formula  symmetry  case  method  calculated energy gap [eV]  lab value
Mn2B  Fddd  +3.6% [001]/[100] shear strain  r²SCAN-L  0.00  unstrained Mn2B (phase not stated): band gap = 0 eV (a metal, no gap)
La2InTe  R-3m  R-3m order  SG4  0.00  -